Calculated properties

Formula  Space group  System  Functional  Remark  Result
Cd8Te3Se4S  Cm  -  r²SCAN  -  electron effective mass 0.10 m_e
Hf3Cu  P4/mmm  Ni substituting for Cu, 1 in 8  r²SCAN  -  substitution energy -0.48 eV
GaZn2LaGe  No. 129  neutral Ge vacancy defect, cell size N_atoms = 40  HSE12s  -  density of states within about 0.4 eV of the Fermi level 0.223 states/eV per atom
NaTlO2  I41/amd  (101) surface, 4.3 Å film  WC  -  ionization potential 4.53 eV
GaGe2Bi  I-42d  -  r²SCAN  -  density of states within about 0.2 eV of the Fermi level 0.071 states/eV per atom
Pd2In3Pb  Fmm2  -  MACE-MPA-0 (machine-learned potential)  -  transverse speed of sound in a polycrystal 1.494 km/s; elastic Debye temperature 178.9 K
VTa2O6  No. 136  substitutional Se impurity at the O site (site 2 of 2), site fraction 1/24  N12  not the ground state; doubtful: it includes the strain energy of another functional's geometry  substitution energy 6.03 eV
ordered In0.25Al0.75P0.75Sb0.25  No. 160  substitutional Zn impurity at the Al site (next to 4 P), site fraction 1/12  r²SCAN  doubtful: the moment doesn't fit the electron count, so bands are partly filled on this k-mesh  net spin moment of the cell 0.556 μB; largest spin moment on one atom 0.068 μB
TaNbWMo3  P21/m  -  HSEsol  -  density of states within about 0.4 eV of the Fermi level 0.419 states/eV per atom
Ti2CrRh  P4/mmm  (110) surface, 4.2 Å film  vdW-DF3-opt2  -  surface energy 2.50 J/m2
(11-20)-oriented Eu2PI surface  No. 166  4.3 Å thick film  r²SCAN  -  electron affinity 2.03 eV
VB2  No. 164  substitutional Te impurity at the B site, site fraction 1/36  r2SCAN+SOC  -  density of states within about 0.4 eV of the Fermi level 0.451 states/eV per atom
(10-10)-oriented ordered PbSnS1.5Se0.5 surface  No. 166  3.6 Å thick film  HSE06  -  computed smallest direct gap 0.866 eV
ordered TiS0.5Te1.5  No. 6  sheet, 2L  rVV10  -  cleavage energy 0.43 J/m2
CuRbCs4Sb2  No. 166  neutral Sb vacancy defect, cell size N_atoms = 32  PBEsol  doubtful: the moment doesn't fit the electron count, so bands are partly filled on this k-mesh  net spin moment of the cell 0.750 μB; largest spin moment on one atom 0.035 μB
Co5Ge  No. 65  neutral Co vacancy defect (site 3 of 3), Co-rich limit, 36-atom supercell  PBEsol  -  formation energy 1.74 eV